With rev-vdW-DF2, we obtain for CH3CCH on the Al-terminated (001) surface of θ-phase CuAl2 a shortest bond from adsorbate C to surface Al of 2.03 Å, a longest C-H bond length within the adsorbate of 1.11 Å and a longest C-C bond length within the adsorbate of 1.50 Å. With rev-vdW-DF2, we obtain for surface-bound CH3CH2CH2 on aluminum-terminated RuAl(100) a shortest bond from adsorbate C to surface Al of 2.02 Å and a C-C bond length within the adsorbate of 1.53 Å. With rev-vdW-DF2, we obtain for CCCCC adsorbed on Al-terminated Al3Ti(110) a shortest bond from adsorbate C to surface Al of 1.88 Å, a shortest bond from adsorbate C to surface Ti of 2.08 Å and a longest C-C bond length within the adsorbate of 1.47 Å. Calculations on the C2H2/NiAl(110) adsorption system with a bare substrate (molecular adsorption, coverage 1.08 nm⁻²) with RPBE yield a shortest bond from adsorbate C to surface Al of 2.04 Å.